DFT results

Calculations on Al2WN4 [R-3] with r2SCAN+rVV10 yield a formation energy from the elements of -1.10 eV per atom.
Calculations on Cs6Ag3BiTa2Te12 [C2/c] with r2SCAN+rVV10 yield a formation energy from the elements of -0.71 eV per atom.
Calculations on anilite (Cu7S4) with r2SCAN+rVV10 yield a formation energy from the elements of -0.23 eV per atom.
With DFT-r2SCAN, we obtain for SnHPO3 [Cc] a formation energy from the elements of -1.63 eV per atom.
With DFT-r2SCAN, we obtain for V13In2 [P4/mmm] a formation energy from the elements of -0.01 eV per atom.
With DFT-HSE06, we obtain for Cu2ZnSiSe4 [Pna21] a formation energy from the elements of -0.56 eV per atom.
Calculations on La32RuBi15Sb15Te [Pm-3m] with r2SCAN+rVV10 yield a formation energy from the elements of -1.37 eV per atom.
Calculations on Bi2SF4 [C2/m] with r2SCAN+rVV10 yield a formation energy from the elements of -2.09 eV per atom.
Calculations on AuThN [P4/nmm] with DFT-r2SCAN yield a formation energy from the elements of -1.43 eV per atom.
Calculations on Mn2Pt2Cu3 [C2/m] with DFT-r2SCAN yield a formation energy from the elements of -0.31 eV per atom.
Calculations on CeTh6HfO16 [F-43m] with DFT-r2SCAN yield a formation energy from the elements of -4.04 eV per atom.
With DFT-r2SCAN, we obtain for Na2LaAcO2N2H2 [C2/m] a formation energy from the elements of -1.55 eV per atom.
With DFT-r2SCAN, we obtain for Zr8Si2C7 [P-3m1] a formation energy from the elements of -0.91 eV per atom.
Calculations on V2GeAs3 [C2/m] with DFT-r2SCAN yield a formation energy from the elements of -0.33 eV per atom.
Calculations on Hf12Nb37Ge23 [Pm] with DFT-r2SCAN yield a formation energy from the elements of -0.56 eV per atom.
Calculations on L12 Ni3Pt [Pm-3m] with DFT-r2SCAN yield a formation energy from the elements of -0.09 eV per atom.
Calculations on Cu2ZnSnSe3S [P1] with DFT-r2SCAN yield a formation energy from the elements of -0.50 eV per atom.
Calculations on Zr2CS [R-3m] with DFT-r2SCAN yield a formation energy from the elements of -1.48 eV per atom.
With optB88-vdW, we obtain for PdTeO3 [P21/m] a formation energy from the elements of -0.88 eV per atom.
With r2SCAN+rVV10, we obtain for Mg11ZnSe12 [P3m1] a formation energy from the elements of -1.39 eV per atom.
With DFT-HSE06, we obtain for Zr2SnO5 [Pca21] a formation energy from the elements of -2.97 eV per atom.
With DFT-r2SCAN, we obtain for Ni2RuWRe2O11F [P-1] a formation energy from the elements of -1.66 eV per atom.
With r2SCAN+rVV10, we obtain for Pt2Sb3Te [Pc] a formation energy from the elements of -0.48 eV per atom.
Calculations on Ca2Mn2N3 [C2/m] with DFT-r2SCAN yield a formation energy from the elements of -0.90 eV per atom.